Computed values

At the DFT (PBEsol) level, Hf₃CrAl₂C₂ (space group P3m1, #156) shows a formation energy from the elements of -0.55 eV atom⁻¹.